Crystal, Symmetry, Case, Method, Result
Cd2Hg3Se2Te3, Imm2, +1.5% biaxial strain in the (001) plane, PBEsol, lattice constant a 4.576 Å; b lattice parameter 4.577 Å; unit cell dimension c 30.85 Å; theoretical density 7.027 g cm⁻³; ⟨dNN⟩ 2.734 Å; shortest Se–X distance (X in the first shell) 2.675 Å
CoNi4Si10, No. 166, +2% uniaxial strain along [0001], PBEsol, V/N 13 Å^3/atom